Calculated properties

According to r²SCAN+U+rVV10 shifted to the HSE06 gap, monoclinic NaTiBr4 [#10] has a 589 nm refractive index along an indicatrix axis inclined at 36° to a of 1.91, a refractive index nb at 589 nm of 2.01 and a n (λ = 589 nm, E at 37° to c) of 2.10.
According to r²SCAN+rVV10 shifted to the HSE06 gap, triclinic (C10H6)(C8H4N2) [#2] has a 589 nm refractive index along an indicatrix axis inclined at 35° to a of 1.54, a 589 nm refractive index along an indicatrix axis inclined at 52° to b of 1.82 and a n (λ = 589 nm, E at 30° to c) of 2.49.
At the r²SCAN shifted to the HSE06 gap level, monoclinic RaHgF4 [#15] shows a principal refractive index at 589 nm (axis nearly normal to the ab plane) of 1.59, a refractive index nb at 589 nm of 1.61 and a 589 nm refractive index along an indicatrix axis inclined at 6° to a of 1.64.
At the r²SCAN shifted to the HSE06 gap level, AmVO4 [Fddd] shows a refractive index at 589 nm for light polarized along a of 2.23, a refractive index nb at 589 nm of 2.07 and a refractive index for 589 nm light polarised parallel to the c-axis of 2.08.
According to r²SCAN+U+rVV10 shifted to the HSE06 gap, trigonal KNiCoCl6 [#149] has an ordinary-ray index of refraction at a wavelength of 589 nm of 1.98 and a refractive index for 589 nm light polarised parallel to the c-axis of 1.89.
According to r²SCAN+rVV10 shifted to the HSE06 gap, rhombohedral LiTlAg2Br6 [#146] has an ordinary-ray index of refraction at a wavelength of 589 nm of 2.48 and a refractive index for 589 nm light polarised parallel to the c-axis of 2.57.
According to r²SCAN shifted to the HSE06 gap + spin-orbit coupling, Bi2OSe2 [Cmc21] has a refractive index at 589 nm for light polarized along a of 5.05, a refractive index nb at 589 nm of 4.77 and a refractive index for 589 nm light polarised parallel to the c-axis of 4.00.
At the r²SCAN shifted to the HSE06 gap level, rhombohedral Sr2BiIn3O8 [#160] shows an ordinary-ray index of refraction at a wavelength of 589 nm of 2.09 and a refractive index for 589 nm light polarised parallel to the c-axis of 2.06.
According to r²SCAN shifted to the HSE06 gap, monoclinic Li2MnUSe4 [#10] has a n (λ = 589 nm, E at 35° to c) of 2.70, a 589 nm refractive index along an indicatrix axis inclined at 16° to a of 3.26 and a refractive index nb at 589 nm of 3.35.
At the r²SCAN+rVV10 shifted to the HSE06 gap level, triclinic C9H12CuN4O4 [#2] shows a 589 nm refractive index along an indicatrix axis inclined at 18° to a of 1.53, a 589 nm refractive index along an indicatrix axis inclined at 46° to b of 1.78 and a n (λ = 589 nm, E at 30° to c) of 1.87.
At the r²SCAN+rVV10 shifted to the HSE06 gap level, monoclinic LiAlP2Se6 [#5] shows a RI (λ = 589 nm, ⊥ ab plane) of 2.43, a refractive index at 589 nm for light polarized along a of 3.02 and a refractive index nb at 589 nm of 3.02.
According to r²SCAN shifted to the HSE06 gap, KPmO2 [R-3m] has an ordinary-ray index of refraction at a wavelength of 589 nm of 1.90 and a refractive index for 589 nm light polarised parallel to the c-axis of 1.80.
According to r²SCAN+rVV10 shifted to the HSE06 gap, tetragonal ordered In0.5Ga0.5As [#122] has an ordinary-ray index of refraction at a wavelength of 589 nm of 3.84 and a refractive index for 589 nm light polarised parallel to the c-axis of 3.82.
According to r²SCAN+rVV10 shifted to the HSE06 gap, tetragonal RbBaPaS4 [#107] has an ordinary-ray index of refraction at a wavelength of 589 nm of 2.45 and a refractive index for 589 nm light polarised parallel to the c-axis of 2.47.
At the r²SCAN+rVV10 shifted to the HSE06 gap level, triclinic C14H14BrF3O2 [#2] shows a 589 nm refractive index along an indicatrix axis inclined at 41° to b of 1.59, a 589 nm refractive index along an indicatrix axis inclined at 37° to a of 1.73 and a n (λ = 589 nm, E at 28° to c) of 1.81.
According to r²SCAN+U+rVV10 shifted to the HSE06 gap, trigonal TlNiIrCl6 [#149] has an ordinary-ray index of refraction at a wavelength of 589 nm of 2.04 and a refractive index for 589 nm light polarised parallel to the c-axis of 2.05.
According to r²SCAN+rVV10 shifted to the HSE06 gap, monoclinic ZnInCl3 [#9] has a n (λ = 589 nm, E at 3° to c) of 1.95, a refractive index nb at 589 nm of 1.99 and a refractive index nearly perpendicular to (100) at a wavelength of 589 nm of 2.01.
At the r²SCAN+rVV10 shifted to the HSE06 gap level, monoclinic BaGa2ZrCl8 [#10] shows a n (λ = 589 nm, E at 27° to c) of 1.93, a refractive index nb at 589 nm of 2.06 and a 589 nm refractive index along an indicatrix axis inclined at 47° to a of 2.20.
At the r²SCAN shifted to the HSE06 gap level, monoclinic K2Se2O7 [#15] shows a n (λ = 589 nm, E at 14° to c) of 1.66, a 589 nm refractive index along an indicatrix axis inclined at 18° to a of 1.67 and a refractive index nb at 589 nm of 1.67.
At the r²SCAN shifted to the HSE06 gap level, rhombohedral RaMg2(AsO4)2 [#148] shows an ordinary-ray index of refraction at a wavelength of 589 nm of 1.74 and a refractive index for 589 nm light polarised parallel to the c-axis of 1.73.
According to r²SCAN+rVV10 shifted to the HSE06 gap, tetragonal BaGa2Po4 [#97] has an ordinary-ray index of refraction at a wavelength of 589 nm of 3.82 and a refractive index for 589 nm light polarised parallel to the c-axis of 5.00.
According to r²SCAN+rVV10 shifted to the HSE06 gap, Tl2CdI2Cl2 [I4/mmm] has an ordinary-ray index of refraction at a wavelength of 589 nm of 2.27 and a refractive index for 589 nm light polarised parallel to the c-axis of 2.35.
At the r²SCAN shifted to the HSE06 gap + spin-orbit coupling level, orthorhombic MgUB2O7 [#57] shows a refractive index at 589 nm for light polarized along a of 1.75, a refractive index nb at 589 nm of 1.73 and a refractive index for 589 nm light polarised parallel to the c-axis of 1.77.
According to r²SCAN+rVV10 shifted to the HSE06 gap, orthorhombic K2ZrGeS5 [#36] has a refractive index at 589 nm for light polarized along a of 2.44, a refractive index nb at 589 nm of 2.42 and a refractive index for 589 nm light polarised parallel to the c-axis of 2.32.
According to r²SCAN shifted to the HSE06 gap, monoclinic La5As2O10Br [#12] has a n (λ = 589 nm, E at 4° to c) of 2.01, a refractive index nb at 589 nm of 2.06 and a refractive index nearly perpendicular to (100) at a wavelength of 589 nm of 2.09.
At the r²SCAN+rVV10 shifted to the HSE06 gap level, tetragonal Tc(CO)3(OH)·H2O [#82] shows an ordinary-ray index of refraction at a wavelength of 589 nm of 1.93 and a refractive index for 589 nm light polarised parallel to the c-axis of 1.94.
According to r²SCAN+U+rVV10 shifted to the HSE06 gap, trigonal ScInVCl6 [#163] has an ordinary-ray index of refraction at a wavelength of 589 nm of 1.95 and a refractive index for 589 nm light polarised parallel to the c-axis of 1.97.
According to r²SCAN+rVV10 shifted to the HSE06 gap, orthorhombic Ba2LaInS5 [#36] has a refractive index at 589 nm for light polarized along a of 2.49, a refractive index nb at 589 nm of 2.44 and a refractive index for 589 nm light polarised parallel to the c-axis of 2.47.
According to r²SCAN+rVV10 shifted to the HSE06 gap, monoclinic K3Pm2TmTe6 [#12] has a RI (λ = 589 nm, ⊥ ab plane) of 2.59, a refractive index nb at 589 nm of 2.93 and a refractive index at 589 nm for light polarized along a of 2.93.
According to r²SCAN shifted to the HSE06 gap, perovskite CuSeO3 [Pnma] has a refractive index at 589 nm for light polarized along a of 2.17, a refractive index nb at 589 nm of 2.27 and a refractive index for 589 nm light polarised parallel to the c-axis of 2.09.
According to r²SCAN+rVV10 shifted to the HSE06 gap, tetragonal Tl2TiCl5F [#107] has an ordinary-ray index of refraction at a wavelength of 589 nm of 2.20 and a refractive index for 589 nm light polarised parallel to the c-axis of 2.15.
At the r²SCAN shifted to the HSE06 gap level, tetragonal Sr2CeTa2N6 [#139] shows an ordinary-ray index of refraction at a wavelength of 589 nm of 3.79 and a refractive index for 589 nm light polarised parallel to the c-axis of 3.18.